Simulation summary

[r²SCAN] Zr₃Ru₂Ir (P4/mmm): density = 10.58 g/cm3, avg. NN distance rNN = 2.827 Å, a-axis lattice constant = 3.290 Å, cell length c = 9.686 Å, average nearest-neighbor distance around Zr (CN = 8) = 2.832 Å
[DFT-LDA] RhAuCd₂In₂ (P4mm), m/n superlattice, m = 1, n = 1: density of states within about 0.4 eV of the Fermi energy = 0.488 states/eV per atom
[GGA-PBEsol] ZrTiPt₂Si₄ (Amm2), m/n superlattice, m = 1, n = 1: formation energy = -0.8 eV/atom
[HSE] Fe₃AlGe₂ (P4/mmm) (remark: doubtful: it includes the strain energy of another functional's geometry): formation energy = 0.4 eV/atom
[r²SCAN] TaCoIr (Pmma), m/n superlattice, m = 2, n = 2: volume per atom = 14 A^3/atom
[AM05] Ti₆ZnSn (P4/mmm), m/n superlattice, m = 1, n = 1: density of states within about 0.4 eV of the Fermi energy = 1.297 states/eV per atom
[r²SCAN] AgCuAlGaSe2Te2 (C2), 1 + 1 superlattice: volume per atom = 26 A^3/atom
[HSE] Mg₄PdPtCu₆ (R3̄m), m/n superlattice, m = 1, n = 1 (remark: doubtful: it includes the strain energy of another functional's geometry): formation energy = -0.4 eV/atom
[GGA-PBEsol] V₂Ru₂CoNiPt₂ (Pmmm), m/n superlattice, m = 1, n = 1: volume per atom = 13 A^3/atom
[r2SCAN+rVV10] MnSeS (P3̄m1), m/n superlattice, m = 4, n = 4: total magnetic moment per atom = 1.0 Bohr magnetons per atom
[GGA-PBEsol] InAl₂PSb₂ (Imm2): transverse elastic wave velocity in the polycrystal = 2.602 km/s, Debye temperature derived from elastic moduli = 285.6 K
[SCAN] InGaSe₂, ultrathin sheet, bilayer, parallel stacking, Se over Ga (remark: doubtful): electron affinity χ = 4.2 eV
[SevenNet-l3i5 (machine-learned potential)] Ta₅Mn (Cmmm): volume per atom = 17 A^3/atom
[DD-RSH-CAM] TiO2 (I41/amd): calculated energy gap = 7.2 eV [experimental value: TiO2 (phase not stated): band gap = 3.2 eV (bulk)]
[r²SCAN] Nb₅RuGe₂ (P4̄m2): volume per atom = 16 A^3/atom
[GGA-PBEsol] FeRuAlP (Pmm2), m/n superlattice, m = 2, n = 2: volume per atom = 13 A^3/atom
[PET-OMat-S (machine-learned potential)] HfNi₄Ag (F4̄3m): shear modulus (VRH average) = 85.08 GPa, modulus of elasticity (Hill average) = 219.8 GPa, stiffness matrix element C11 = 270.1 GPa, stiffness matrix element C12 = 128.9 GPa, stiffness matrix element C44 = 96.38 GPa, largest normal-mode wavenumber at the simulation cell's Brillouin-zone center = 362.4 1/cm
[HSE] Ta₄ReWMnCr (Pmm2), m/n superlattice, m = 3, n = 3: density of states within about 0.4 eV of the Fermi energy = 0.470 states/eV per atom
[PET-MAD-S 1.6 (machine-learned potential)] CaHgGe (P63/mmc): formation energy = -0.5 eV/atom
[PET-OMat-S (machine-learned potential)] tetragonal yttrium disilicide: formation energy = -0.5 eV/atom
[r2SCAN+rVV10] Ir₂CoNi (I4̄m2): volume per atom = 12 A^3/atom
[r²SCAN] HfZrTi₂Ir₂ (Imm2), m/n superlattice, m = 1, n = 1: volume per atom = 17 A^3/atom
[r²SCAN] WIr₂ (C2/m): density of states within about 0.4 eV of the Fermi energy = 0.787 states/eV per atom
[r²SCAN] LaAmI₆ (P6̄), m/n superlattice, m = 1, n = 1: total magnetic moment per atom = 0.8 Bohr magnetons per atom